With r2SCAN, we obtain for AgAu3Sb4Te4 in #8 a ΔEf of -0.03 eV/atom. Calculations on NbW6CN6 in #156 with BEEF-vdW yield an electronic DOS in a window of about ±0.4 eV centered on the Fermi energy of 0.440 states/eV per atom.